r2SCAN run on Sn4SSe2Te (R3m) (remark: doubtful: the gap is so narrow that the bands may be inverted) finished: hole conductivity effective mass (directional harmonic mean) = 0.301 m_e
r2SCAN run on fluorite-type NiSi2, +2.25% shear strain between [110] and [001] finished: density of states N(E) averaged over approximately E_F ± 0.2 eV = 0.275 states/eV per atom, average Fermi velocity = 6.523 10⁵ m/s, strain-induced change in total energy = 2.136 meV/atom, shear stress = 2.275 GPa
rev-vdW-DF2 run on rhombohedral CdMg3STe3 (R3m) finished: m_e* = 0.13 m_e
r2SCAN run on tetragonal PtBaGe3 (I4mm) finished: phonon-limited basal-plane resistivity at 300 K = 18.59 μΩ-cm, c-axis electron-phonon resistivity at 300 K = 28.09 μΩ-cm, EPC constant λ = 0.406, mean free path l_e of conduction electrons at 300 K = 9.118 nm
PET-OMat-S (machine-learned potential) run on trigonal Mn5Ge (P-3m1) finished: ΔE_f = 0.0 eV/atom
HSE06 run on L21 SnNi2V finished: density of states N(E) averaged over approximately E_F ± 0.2 eV = 0.492 states/eV per atom, spin polarisation near the Fermi level = 22.43 %, highest spin moment of any atom = 2.193 μB
PBEsol run on triclinic CdAuNaSiS2Se2 (P1) finished: m_e* = 0.29 m_e
HSE06 run on damiaoite (In2Pt), -1.2% biaxial strain in the (111) plane (remark: without LO-TO splitting) finished: maximum zone-center phonon frequency (no LO-TO splitting) = 144 cm⁻¹